V3FeGaSe8 [R3m], neutral Se vacancy (next to 3 V), 26-atom cell, from the pure elements; PET-OMat-S (machine-learned potential); E_form: 2.92 eV
Ga2Al (001) surface [P4/mmm], 12.2 Å film; DFT-LDA (remark: doubtful); workfunction: 4.50 eV
AcZnPO [P4/nmm]; DFT (PBEsol); θD from elastic constants: 301.9 K
SrAu2Ge2 (110) surface [P4/nmm], 6.7 Å film; r2SCAN meta-GGA; workfunction: 3.95 eV
Pb4SnSSe4 [I4/m]; PET-OMat-S (machine-learned potential); enthalpy of formation: -0.53 eV/atom
CoTeI [Pmmn], neutral vacancy on the iodine sublattice, 24-atom cell; rVV10; electronic density of states near the Fermi level (within about 0.4 eV): 0.682 states/eV per atom
OsHCl6 [C2/m]; SCAN+rVV10; highest spin moment of any atom: 1.870 μB
NiIn3AuAg [I4/mmm]; r2SCAN meta-GGA; calculated density: 10.29 g/cm^3; nearest-neighbor distance averaged over all atoms: 2.844 angstrom; lattice constant a: 4.280 angstrom; lattice parameter c: 24.93 angstrom; avg. distance from Au to its 12 NNs: 2.973 angstrom; avg. distance from In to its 12 NNs: 3.064 angstrom
Hf2Au3Cu (110) surface [P4mm], 9.8 Å film; HISS (remark: doubtful); workfunction: 4.58 eV
ordered ZnS0.5Se0.25Te0.25 [P-4m2], neutral vacancy on the sulfur sublattice, 32-atom cell, from the pure elements; r2SCAN meta-GGA; E_form: 3.79 eV
TiPd (110) surface [P4/mmm], 3.9 Å film; DFT (PBEsol); surface energy per unit area: 2.09 J/m2
ordered OsSbTe0.25S0.75 [P1]; DFT (PBEsol) (remark: doubtful); electron effective mass: 0.86 m_e
Sr2Ag6Sn, slab model of the (10-10) surface, about 10 Å thick (on the ordered crystal's own axes), with Cu for the outermost Ag; DFT (PBEsol); nearest-neighbor distance averaged over all atoms: 2.738 angstrom; geometric thickness (center to center of the outermost atoms): 8.211 angstrom; substituent–host nearest-neighbor distance in the film: 2.518 angstrom
CoTi2S4 [C2/m], (001) surface, 5.1 Å film; HSE06 hybrid DFT; electronic density of states near the Fermi level (within about 0.2 eV): 0.305 states/eV per atom
Ti2W [I4/mmm], neutral boron interstitial, 27-atom cell; r2SCAN meta-GGA; electronic density of states near the Fermi level (within about 0.4 eV): 1.228 states/eV per atom
Sc2SnN [R-3m]; SevenNet-l3i5 (machine-learned potential); K0: 107 GPa
ZrSnS2Se2 [Cm], two-dimensional crystal, 2 layers; r2SCAN meta-GGA (remark: doubtful); ionization energy: 6.40 eV
BaSrTiRuO6 [F-43m]; HSE03; total magnetic moment per atom: 0.20 Bohr magnetons per atom
CoAuCuSn3 [P-3m1], iron dopant on a copper site, 1 in 6; r2SCAN+rVV10 (remark: doubtful); substitution energy: 0.31 eV
ordered ScIn0.5Ga2Al0.5As4 [Pm]; DFT-LDA; electron effective mass: 0.07 m_e
RbCrSe2 [R-3m], neutral Li interstitial, 28-atom cell; PBEsol+DMFT; maximum dynamically screened moment of a d shell in the paramagnetic state: 3.504 μB; largest instantaneous d-shell moment m_inst: 3.670 μB
ordered Hf0.75Ti0.25S0.5Se1.5 [C2]; HSEsol; calculated Eg: 0.75 eV
PuNiC2 [Amm2], (010) surface, 4.5 Å film; vdW-DF-cx+SOC; calculated Eg: 0.00 eV
BaMnRhP2 (100) surface [I-4m2], 7.8 Å film; DFT (PBEsol); workfunction: 3.89 eV